LaRhSi2 [Cmcm], +2% uniaxial strain along [010], other dimensions held by MACE-MPA-0 (machine-learned potential) -> energy relative to the unstrained cell 4.637 meV/atom, uniaxial stress, positive in tension 3.820 GPa
B20 chromium monogermanide [P2_13], spins parallel by DFT-HSE06 -> magnetic moment 1.0 μB/atom
Co3FeV2 [C2], +3% biaxial strain in the (001) plane by PBEsol+DMFT -> calculated band gap 0.0 eV
Sn2Si5C [I-4], +3.6% biaxial strain in the (001) plane, other dimensions held by DFT-r2SCAN -> mean distance to the nearest neighbour 2.209 Å, shortest distance from Si to its first shell of neighbours 1.986 Å, longest distance from Si to its first shell of neighbours 2.412 Å
HfSSe [P6_3mc], on the lattice of ReSSe by optB88-vdW -> calculated band gap 0.0 eV
Co2O3 (cobaltic oxide) [Ia-3] by SevenNet-0 (machine-learned potential) -> longitudinal speed of sound in a polycrystal 3.870 km/s, transverse speed of sound in a polycrystal 1.961 km/s, elastic Debye temperature 310.6 K
Sr2Ti2Sb2OF2 [I4/mmm] by DFT-r2SCAN -> volume 20 Å³/atom
ordered Mg0.25Cd0.75S0.5Se0.5 [R3m] by PBEsol+D3(BJ) -> volume 25 Å³/atom
C4H20Al4Cl2P2O6 [P-1] by MGGAC -> electron effective mass 1.53 m_e
ordered Hf0.5Zr0.5STe, sheet by HSEsol -> work function 5.1 eV
HfSeSnTe3 [Pm] by rVV10 -> lowest optical phonon at the zone centre (negative if imaginary) 37.60 cm⁻¹
Sc2GeO5 [C2/c], -1% uniaxial strain along [010] by DFT-HSE06 -> electron effective mass 0.71 m_e
Al4CoCu4Ni [Cm] by PET-OMat-S (machine-learned potential) -> shear modulus (Hill average) 51.89 GPa, Young's modulus (Hill average) 136.7 GPa, Poisson's ratio (Hill average) 0.317, longitudinal speed of sound in a polycrystal 5.683 km/s, transverse speed of sound in a polycrystal 2.940 km/s, elastic Debye temperature 413.9 K
RuB [P-6m2], -1.6% uniaxial strain along [11-20] by optB88-vdW -> volume 10 Å³/atom
Ge2In4La2Rh [I4/mmm] by rMS-RPBEl (remark: doubtful: it includes the strain energy of another functional's geometry) -> formation energy -0.6 eV/atom
Ba4PtAg [C2/m] by BEEF-vdW -> density of states within about 0.2 eV of the Fermi level 0.819 states/eV per atom